Calculated properties

Q: What does HSE06 hybrid DFT give for carbon on the oxygen site (C_O) in monoclinic gallium oxide (remark: C_O(+5) may not be converged)?
A: The spin magnetic moment in the +5 charge state is 1 Bohr magnetons.

Task: estimate the HSE06 hybrid DFT result for the (001) surface of ScAsO4 in Cmcm (ending in half a plane of Sc over O, from the bulk band edges).
Answer: VBM depth below vacuum 6.88 eV